First-principles data

With harmonic transition-state theory on rev-vdW-DF2, we obtain for the AlH2Cl* → AlH2* + Cl* step on a η2-CuAl(001) slab with Al/Cu termination, Miller indices referred to axes b < c < a (remark: this method missed its lab check on barriers) a log10(kf/s⁻¹) at 200 °C of 9.7, a log10(kf/s⁻¹) at 300 °C of 10.1, a log10(kf/s⁻¹) at 400 °C of 10.4, a common logarithm of the rate constant of the back reaction in s⁻¹ per site, at 300 °C and unit coverages of 10.0 and a reactive sticking coefficient at 300 °C (log10) of 0.0.